Calculated properties

CSi3 in P-6m2 (ε_biax = +1.5% in the (0001) plane) was studied in HSE06 (remark: without LO-TO splitting), where its maximum zone-center phonon frequency (no LO-TO splitting) equals 782 cm⁻¹. In experiments on HfO2 (monoclinic, P21/c) at ambient pressure, the highest zone-centre phonon is 774 cm⁻¹ (highest Raman-active mode, Raman spectroscopy). Within PBEsol, HfO2 (hafnium oxide) in P4_2/nmc (at 7.5 GPa) (remark: without LO-TO splitting) is found to have a maximum zone-center phonon frequency (no LO-TO splitting) of 696 cm⁻¹. Within r2SCAN+D3(BJ)-ATM, Sr2PdPtAs2 (strontium palladium platinum arsenide) in Pc is found to have a formation enthalpy of -1.14 eV per atom. B4AsN3 in P-43m was studied in rev-vdW-DF2, where its volume per atom equals 7.8 Å³/atom.